Calculated properties

rhombohedral CoBa2B2O6 in R-3m, +3.6% biaxial strain in the (0001) plane, other dimensions held / mBEEF / magnetic moment: 0.3 μB per atom